Calculated properties

r2SCAN+U and HSE06 gives BaCaCrF7 (P2/c) an εs of 8.3.
r2SCAN and r2SCAN+rVV10 predicts that orthorhombic TiS3 (Cmcm) has an εs of 13.3.
r2SCAN+rVV10 and HSE06 predicts that triclinic C22H12MnO8 (P-1) has an εs of 4.5.
r2SCAN meta-GGA predicts that cubic NbIrSn (F-43m) has an εs of 29.8.
r2SCAN meta-GGA gives BiGaO3 (Pmc21) an εs of 49.6.
r2SCAN+U and HSE06 gives cubic Co3MnS4 (P-43m) an εs of 7.7.
r2SCAN and r2SCAN+rVV10 gives orthorhombic HgCd2SeS2 (Cmc21) an εs of 12.1.
r2SCAN meta-GGA predicts that orthorhombic Na2WO2F4 (Pbcn) has an εs of 5.7.
r2SCAN and HSE06 gives orthorhombic CaCu3O4 (Cmmm) an εs of 10.5.
r2SCAN and r2SCAN+rVV10 gives orthorhombic In2SiF6 (Fmmm) an εs of 14.8.
r2SCAN meta-GGA gives BaCu2O4 (I41/a) an εs of 12.7.
r2SCAN and r2SCAN+rVV10 predicts that Ni2In-type Rb2S has an εs of 13.7.
r2SCAN+U and HSE06 predicts that triclinic BaSr2CrF8 (P-1) has an εs of 7.3.
r2SCAN meta-GGA gives Y4O4Se3 (Amm2) an εs of 23.4.
r2SCAN+U and HSE06 predicts that Li2Fe(SO4)2 (P21/c) has an εs of 5.8.
r2SCAN meta-GGA predicts that monoclinic Na5NpO6 (C2/m) has an εs of 11.2.
r2SCAN+U and HSE06 predicts that Mn-cordierite (Mn2Al4Si5O18) has an εs of 5.0.
Experiment gives Ba2TiSi2O8 (P4bm) a static permittivity of 11 (fresnoite, tetragonal, single crystal, along c, constant stress). r2SCAN meta-GGA predicts that fresnoite (Ba2TiSi2O8) has an εs of 13.6.
r2SCAN+U and HSE06 gives monoclinic Ca2MnTiO6 (P21/c) an εs of 44.9.
r2SCAN meta-GGA predicts that rhombohedral Sr3DyRhO6 (R-3c) has an εs of 13.3.
r2SCAN meta-GGA gives tetragonal Sr3In2F12 (P4/mbm) an εs of 12.8.
r2SCAN meta-GGA gives triclinic CaBi6O4(PO4)4 (P-1) an εs of 29.8.
r2SCAN and r2SCAN+rVV10 gives trigonal Cd5Se4S (P3m1) an εs of 9.5.
r2SCAN meta-GGA gives Sr2LaGaO5 (Fmmm) an εs of 41.9.